Simulation summary

Task: estimate the DFT (r2SCAN) result for Cs2Rb2PtO4 in C2/m, #12.
Answer: nearest-neighbour bond length d(Pt–O) 1.94 Å, nearest-neighbour bond length d(Rb–O) 2.76 Å and nearest-neighbour bond length d(Cs–O) 2.99 Å

Q: What does DFT (r2SCAN) give for Nb2V3Mn in P6_3/mmc, #194?
A: The nearest-neighbour bond length d(V–Mn) is 2.46 Å and the nearest-neighbour bond length d(Nb–V) is 2.85 Å.

Task: estimate the DFT (r2SCAN) result for Sc4Co3Ga in P4/mmm, #123.
Answer: nearest-neighbour bond length d(Sc–Co) 2.74 Å and nearest-neighbour bond length d(Sc–Ga) 2.84 Å

Task: estimate the DFT (r2SCAN) result for CaAuIn3 in I4mm.
Answer: nearest-neighbour bond length d(Au–In) 2.67 Å and nearest-neighbour bond length d(Ca–Au) 3.31 Å

Q: What does DFT (r2SCAN) give for Ca4Pt4Ge3 in C2/c?
A: The nearest-neighbour bond length d(Pt–Ge) is 2.47 Å and the nearest-neighbour bond length d(Ca–Pt) is 2.93 Å.

Task: estimate the DFT (r2SCAN) result for Zr6Fe2Ag in Immm.
Answer: nearest-neighbour Fe–Fe distance 2.43 Å, nearest-neighbour bond length d(Zr–Fe) 2.55 Å and nearest-neighbour bond length d(Zr–Ag) 2.89 Å

Task: estimate the DFT (r2SCAN) result for Ca4NiCu3 in Pmm2, #25.
Answer: nearest-neighbour bond length d(Ni–Cu) 2.39 Å, nearest-neighbour Cu–Cu distance 2.42 Å, nearest-neighbour bond length d(Ca–Ni) 2.90 Å and nearest-neighbour bond length d(Ca–Cu) 2.93 Å

Task: estimate the DFT (r2SCAN) result for Y2Rh3Zn in R-3m.
Answer: nearest-neighbour bond length d(Rh–Zn) 2.55 Å and nearest-neighbour bond length d(Y–Rh) 2.91 Å

Task: estimate the DFT (r2SCAN) result for Hf2TaIn in P4/mmm, #123.
Answer: nearest-neighbour bond length d(Hf–Ta) 2.94 Å and nearest-neighbour bond length d(Hf–In) 3.07 Å

Q: What does DFT (r2SCAN) give for YBiO3 in C2/m, #12?
A: The nearest-neighbour bond length d(Bi–O) is 2.13 Å and the nearest-neighbour bond length d(Y–O) is 2.21 Å.

Task: estimate the r²SCAN+rVV10 result for C49H26 in P1.
Answer: nearest-neighbour bond length d(C–H) 1.08 Å and nearest-neighbour C–C distance 1.21 Å

Q: What does DFT (r2SCAN) give for SrNi2In in R-3m, #166?
A: The nearest-neighbour bond length d(Ni–In) is 2.55 Å and the nearest-neighbour bond length d(Sr–Ni) is 2.89 Å.

Q: What does DFT (r2SCAN) give for Pt2Cu2Au in Cmmm?
A: The nearest-neighbour bond length d(Pt–Cu) is 2.63 Å and the nearest-neighbour bond length d(Cu–Au) is 2.71 Å.

Q: What does DFT (r2SCAN) give for Sr3Au2Zn2P4 in P-3m1, #164?
A: The nearest-neighbour bond length d(Au–P) is 2.46 Å, the nearest-neighbour bond length d(Zn–P) is 2.46 Å and the nearest-neighbour bond length d(Sr–P) is 3.11 Å.

Q: What does DFT (r2SCAN) give for RbGeIO6 in P312, #149?
A: The nearest-neighbour bond length d(I–O) is 1.89 Å, the nearest-neighbour bond length d(Ge–O) is 1.91 Å and the nearest-neighbour bond length d(Rb–O) is 2.88 Å.

Q: What does DFT (r2SCAN) give for SrRuVO6 in P3?
A: The nearest-neighbour bond length d(V–O) is 1.77 Å, the nearest-neighbour bond length d(Ru–O) is 1.88 Å and the nearest-neighbour bond length d(Sr–O) is 2.50 Å.

Q: What does DFT (r2SCAN) give for Mn6Fe7 in R-3m, #166?
A: The nearest-neighbour Fe–Fe distance is 2.34 Å, the nearest-neighbour Mn–Mn distance is 2.40 Å and the nearest-neighbour bond length d(Mn–Fe) is 2.62 Å.

Q: What does r²SCAN+rVV10 give for AuSb5 in C2/m, #12?
A: The nearest-neighbour bond length d(Au–Sb) is 2.73 Å and the nearest-neighbour Sb–Sb distance is 3.00 Å.

Q: What does r²SCAN+rVV10 give for LaZrSb in I4/mmm, #139?
A: The nearest-neighbour bond length d(Zr–Sb) is 3.05 Å and the nearest-neighbour bond length d(La–Sb) is 3.25 Å.

Task: estimate the r²SCAN+rVV10 result for C14H28CuN2O12S2 in P-1.
Answer: nearest-neighbour bond length d(H–O) 0.98 Å, nearest-neighbour bond length d(N–H) 1.03 Å, nearest-neighbour bond length d(H–C) 1.08 Å, nearest-neighbour C–C distance 1.39 Å, nearest-neighbour bond length d(O–S) 1.47 Å and nearest-neighbour bond length d(Cu–O) 1.95 Å

Q: What does DFT (r2SCAN) give for TbIr2Si2 in P4/nmm?
A: The nearest-neighbour bond length d(Ir–Si) is 2.36 Å and the nearest-neighbour bond length d(Tb–Ir) is 3.13 Å.

Task: estimate the DFT (r2SCAN) result for MnFe5Al6 in Cmmm.
Answer: nearest-neighbour Fe–Fe distance 2.61 Å, nearest-neighbour bond length d(Fe–Al) 2.62 Å and nearest-neighbour bond length d(Mn–Al) 2.63 Å

Q: What does r²SCAN+rVV10 give for Cs5AuPoO2 in P4/mmm, #123?
A: The nearest-neighbour bond length d(Au–O) is 2.00 Å, the nearest-neighbour bond length d(Cs–O) is 2.87 Å and the nearest-neighbour bond length d(Cs–Po) is 4.00 Å.

Task: estimate the r²SCAN+rVV10 result for Pu2Cl8F in P-1.
Answer: nearest-neighbour bond length d(Pu–F) 2.27 Å, nearest-neighbour bond length d(Pu–Cl) 2.48 Å and nearest-neighbour Cl–Cl distance 2.62 Å